Simulation summary

KCaMoF6 (space group P-31c, no. 163) | r2SCAN+U | electron density-of-states effective mass: 0.39 m₀ | 300 K effective density of conduction-band states NC: 6e+18 cm⁻³ | spacing of the two lowest conduction bands in the spin channel of the CBM: 0.79 eV | separation between the spin-up and spin-down conduction band minima: 0.21 eV | DOS effective mass m*_DOS (holes): 24 m₀ | valence band effective density of states Nv at 300 K: 2.9e+21 cm⁻³
ScTaRh2Bi2 (space group Pmn21, no. 31) | DFT-r2SCAN | valence-band separation Ev1 − Ev2: 0.14 eV
BaRhO3 (space group P63/mmc, no. 194) | DFT-r2SCAN | unscreened Drude plasma frequency ħω_p: 2.32 eV | minimum Drude plasma frequency over polarization directions: 0.71 eV | lowest plasmon energy: 1.48 eV | optical transparency window width ΔE above the plasmon: 1.66 eV | solar energy absorption of an opaque layer: 76 % | VLT (10 nm film): 83 %
Tl2SrVCl6 (space group R-3, no. 148) | DFT-HSE06 | calculated E_gap: 3.53 eV
ScRhPtIn (space group I-4m2) | DFT-r2SCAN | CIELAB lightness L*: 77 | a* value: 2 | CIELAB yellow-blue coordinate b*: 8 | C*: 8
Sr3MnSn2O9 (space group P-3m1) | r2SCAN+U | formation enthalpy: -2.52 eV per atom
K3BeF5 (space group I4/mcm) | DFT-r2SCAN | formation enthalpy: -3.24 eV per atom
Ba3In2(PO4)4 (space group P21/c, no. 14) | DFT-HSE06 | calculated E_gap: 5.89 eV
SrLaCuSeS2 (space group Cmcm) | r2SCAN+rVV10 (remark: elastically unstable) | elastic stiffness constant C11: 122 GPa | elastic stiffness constant C12: 35.7 GPa | elastic stiffness constant C13: 19.4 GPa | elastic stiffness constant C22: 64.2 GPa | elastic stiffness constant C23: 30.7 GPa | elastic stiffness constant C33: 92.9 GPa
Ge3TeSe2 (space group P3m1) | GW (G₀W₀@r2SCAN) | calculated E_gap: 0.69 eV
C15H8Br2N2 (space group P-1, no. 2) | r2SCAN+rVV10 | elastic stiffness constant C45: -1.3 GPa | elastic stiffness constant C46: -0.4 GPa | elastic stiffness constant C56: -0.9 GPa
Tl4La3CeS8 (space group R-3m, no. 166) | r2SCAN+rVV10 | me*: 5.80 m₀
Pd2AlBi (space group P4/mmm, no. 123) | DFT-r2SCAN | mean atoms-in-molecules (AIM) basin volume for Pd: 20.8 Å3 | mean atoms-in-molecules (AIM) basin volume for Al: 6.7 Å3 | mean atoms-in-molecules (AIM) basin volume for Bi: 23.5 Å3
Y2InC (space group R-3m) | DFT-r2SCAN | Vzz(Y): 2.23 ×10²¹ V/m² | Y-site field-gradient asymmetry parameter: 0.00 | Vzz(In): -31.3 ×10²¹ V/m² | In-site field-gradient asymmetry parameter: 0.00 | absolute value of the nuclear quadrupole coupling constant of indium: 584 MHz | highest zero-field quadrupole resonance frequency of the In nuclei: 97.3 MHz
BaSrIrCu (space group R3m, no. 160) | r2SCAN+rVV10 | average interband ε₂ between 800 and 2500 nm: 29
HfIn (space group P2/m, no. 10) | DFT-r2SCAN | Drude plasma frequency: 3.89 eV | square root of the mean-square Fermi velocity: 4.19 ×10⁵ m/s | ρλ: 14.4 ×10⁻¹⁶ Ω m² | minimum unscreened plasma frequency: 3.14 eV | maximum Drude plasma frequency: 4.25 eV | ρ0λ along the best axis: 12.1 ×10⁻¹⁶ Ω m²